Simulation summary

The reaction O-H* + WF6 → O-WF5* + HF (first ligand exchange) on dried amorphous SiO2, with strained, exposed Si and 1.4 free OH per nm² (computational cell spanning 1.45 nm^2) was studied in HSE06-D3(BJ)//r²SCAN+rVV10 (remark: not checked against measurements; one patch of a glass that a learned potential made), where its energy of the separated products relative to the separated reactants equals -0.40 eV, its reaction energy ΔE$_r$ before product desorption, referenced to the separated reactants equals -0.83 eV and its desorption energy E$_{des}$ of the gaseous product equals 0.42 eV.

Within r²SCAN+rVV10, sphalerite-structure AlN:Fe (16.7 at.% of cations) (relaxed lattice parameters and positions (zero stress), one Al$_{40}$Fe$_8$N$_{48}$ SQS, no configurational averaging) (remark: not checked against measurements; an electronic state is unsure) is found to have an energy above the wurtzite phase of 41.6 meV per formula unit.

A surface Ir atom (bonded to 9 Ir, and to O and C of the adsorbate; 1.3 Å below the adsorbate-free surface's top heavy atom) beside reacted Cr(CO)6 (split into C4CrO4 (on Ir), CO2 (with O from the slab, with no bond to the surface) and CO (on Ir)) on Ir(111), with a quarter layer of O in fcc hollows (2×2) (coverage 0.98 per nm²) was studied in RPBE ΔSCF on r²SCAN+rVV10 geometries (remark: its lab check passed, but had no case like this; other products may be lower), where its Ir 4f7/2 core-level binding energy relative to E$_F$ (calibrated against one experimental peak) equals 60.49 eV and its XPS chemical shift of Ir 4f7/2 from the substrate component equals -0.32 eV.

A neutral Pb atom on Si's site in clean Si(001)-(2×1) with a top layer of P (2.36 nm² simulation cell) was studied in rev-vdW-DF2//r²SCAN+rVV10 (remark: r2SCAN+rVV10 missed its lab check), where its segregation energy from layer 9 to layer 2, negative if favorable equals -0.76 eV, its E$_{seg}$(9→3), inter-row site, negative = favourable equals -0.58 eV, its ΔE$_{seg}$ (L9 → L4, trough site between dimer rows), <0 favourable equals -0.41 eV, its E$_{seg}$(9→4), site below a dimer row, negative = favourable equals 0.30 eV and its segregation energy from the ninth to the sixth atomic layer, negative if favourable equals -0.02 eV.